Simulation summary

At the r2SCAN+rVV10 level, the band of the bend of CH bonded to two C and Co (mixed with the C-C stretch of CH bonded to two C and Co; the 4th highest in wavenumber of 6 such; 2 modes per cell) at the reacting site after the step CoCp(CO)2 → Co(C5H5)(CO)* + CO* on clean Ru(0001) (1.0 nm² per periodic cell) (remark: such values missed their lab check in r2SCAN+rVV10; the product may have lower forms) shows a lowest harmonic frequency in the band of 1013 cm-1 and a position of the band's highest-lying mode in the harmonic approximation of 1019 cm-1.
At the r²SCAN level, an ordered alloy with Mg on 1 of 16 Cu sites in Cu in Fm-3m (neutral Cu15Mg cell of symmetry Im-3m, in tension along [110], other stresses relaxed) shows a tensile stress (true) at 8.1% extension of 4.49 GPa, a tensile stress (true) at 8.8% extension of 4.33 GPa and a tensile stress (true) at 10% extension of 3.50 GPa.